DFT results

Task: estimate the DFT-PBEsol result for a neutral Se vacancy (next to 3 Pt) in TiPtSe4 in P-3m1 (24-atom cell, from the pure elements) (remark: doubtful: it includes the strain energy of another functional's geometry).
Answer: energy of formation 1.9 eV